DFT results

In5AlP4Sb2 [Pm] by PBEsol -> formation energy -0.15 eV/atom